Simulation summary

crystal; space group; system; theory; remark; result
Au2CrO2; P-3m1; +1% biaxial strain in the (0001) plane, other dimensions held; HSE06; without LO-TO splitting; highest-frequency Γ mode without LO–TO splitting 588 cm^-1
AuIn2SnBi; P3m1; -; PBEsol; -; minimum optical phonon frequency ω_min at the Γ point (imaginary modes negative) 50.90 cm^-1
ScInGaN3; P3m1, #156; -; PBEsol; -; formation enthalpy -0.67 eV atom⁻¹
AgNi2Cu3; P6/mmm, #191; -; r²SCAN; -; V/N 12.9 Å^3/atom